{"compound": "calcite-type AlBO3", "space_group": "R-3c", "system": "temperature: 300", "method": "HSE06", "lattice thermal conductivity (LTC) along the highest-LTC direction, HSE06-BTE, 300 K [W/(m K)]": 42.94, "mean phonon thermal conductivity κ_ph at 300 K for isotopically pure material (Boltzmann transport, HSE06) [W/(m K)]": 42.75, "τ_4ph⁻¹/τ_tot⁻¹ for heat-carrying phonons at T = 300 K (HSE06, Boltzmann equation) [%]": 3.4, "κ-weighted median phonon MFP (HSE06, BTE, 300 K) [nm]": 35.5, "a-axis lattice thermal conductivity at 300 K (BTE, HSE06) [W/(m K)]": 42.94, "BTE-calculated LTC along the b axis at 300 K using HSE06 [W/(m K)]": 42.94}